DFT results

Formula & Functional & Result \\
\hline
Pt(111)/InTaO₄(110) interface & r²SCAN+rVV10 & shortest distance across 2.05 Å; interface dipole 0.549 eV \\
CaMoO₄(001) on a Cu₂ZnSnS₄(100) substrate & r²SCAN+rVV10 with HSE06 band edges & valence offset (film less substrate) -2.86 eV; conduction offset (film less substrate) 0.629 eV \\
TiAl(101)/AlTaO₄(010) interface & r²SCAN+rVV10 & shortest distance across 2.06 Å; interface dipole 1.35 eV \\
PdCoO₂(0001)/Zn₂PN₃(100) interface & r²SCAN+rVV10 & shortest distance across 2.12 Å; interface dipole 0.447 eV \\